Calculated properties

Q: What does HSE06 give for Ba12Sr4Ca7BeMo8O48 (Cm)?
A: The net magnetic moment is 0.00 μB/atom.

Q: What does r2SCANh give for IrAg32O16N15S8 (P1)?
A: The net magnetic moment is 0.00 μB/atom.

Q: What does r2SCAN give for Ni2Y3C4I (Amm2)?
A: The net magnetic moment is 0.00 μB/atom.

Task: estimate the r2SCAN result for HfRaN2 (Pna21).
Answer: net magnetic moment 0.00 μB/atom

Q: What does r2SCAN give for YWN3 (C2/c)?
A: The net magnetic moment is 0.00 μB/atom.

Q: What does r2SCAN give for AlTi4C2Cl (P63/mmc)?
A: The net magnetic moment is 0.00 μB/atom.

Q: What does r2SCAN give for Ag5Nb8O24 (P2/m)?
A: The net magnetic moment is 0.00 μB/atom.

Q: What does r2SCAN+rVV10 give for In2Rh2Cs (P4/nmm)?
A: The net magnetic moment is 0.00 μB/atom.

Task: estimate the vdW-DF-cx result for Pb3BaO4 (P-62c).
Answer: net magnetic moment 0.00 μB/atom

Q: What does r2SCAN give for Rb2GdScO4 (P2/c)?
A: The net magnetic moment is 0.00 μB/atom.

Task: estimate the PBEsol result for Zr12BC6N5 (P-3m1).
Answer: net magnetic moment 0.00 μB/atom

Q: What does r2SCAN give for GaAc2N3 (C2/c)?
A: The net magnetic moment is 0.00 μB/atom.

Task: estimate the r2SCAN result for AlCo6Si (P4/mmm).
Answer: net magnetic moment 1.13 μB/atom

Q: What does r2SCAN give for Ti33GeSi14 (F222)?
A: The net magnetic moment is 0.00 μB/atom.

Q: What does r2SCAN give for MgPd2Pt5 (I4/mmm)?
A: The net magnetic moment is 0.00 μB/atom.

Task: estimate the optB86b-vdW result for TiCuS2 (R3m).
Answer: net magnetic moment 0.00 μB/atom

Task: estimate the PBE0 result for NdLaO3 (Pna21) (remark: 4f moments left out).
Answer: net magnetic moment 0.00 μB/atom

Q: What does r2SCAN give for Sr3Mn2O8 (R-3m)?
A: The net magnetic moment is 0.00 μB/atom.

Task: estimate the r2SCAN result for SrPdSe (Cmcm).
Answer: net magnetic moment 0.00 μB/atom

Q: What does r2SCAN+rVV10 give for Nb3ZnCuRb6Te12 (P-1)?
A: The net magnetic moment is 0.00 μB/atom.

Task: estimate the r2SCAN result for PtGe (P213).
Answer: net magnetic moment 0.00 μB/atom

Q: What does r2SCAN+rVV10 give for CdMg2Te3 (Cc)?
A: The net magnetic moment is 0.00 μB/atom.

Task: estimate the r2SCAN result for TlBa2ReO6 (P21/c).
Answer: net magnetic moment 0.00 μB/atom

Q: What does HSEsol give for Ag16ZnIn15Se16S15At (P1)?
A: The net magnetic moment is 0.00 μB/atom.

Q: What does HSEsol give for Be3ZnTe4 (P-43m)?
A: The net magnetic moment is 0.00 μB/atom.

Q: What does HSEsol give for Lu3Ba4HO7I2 (I4mm)?
A: The net magnetic moment is 0.00 μB/atom.

Task: estimate the r2SCAN result for Zr8PdAs3Te9 (R-3m).
Answer: net magnetic moment 0.00 μB/atom

Task: estimate the r2SCAN result for Sr2LaPt2 (R-3).
Answer: net magnetic moment 0.00 μB/atom

Q: What does r2SCAN+rVV10 give for AlBa3O3NHF (Pnma)?
A: The net magnetic moment is 0.00 μB/atom.

Task: estimate the r2SCAN result for Ac4GeSe3 (I4/mmm).
Answer: net magnetic moment 0.00 μB/atom

Q: What does r2SCAN+rVV10 give for Tl2Zn3Se4 (P-4m2)?
A: The net magnetic moment is 0.00 μB/atom.

Q: What does r2SCAN give for AgMg2ScTe4 (I-42m)?
A: The net magnetic moment is 0.00 μB/atom.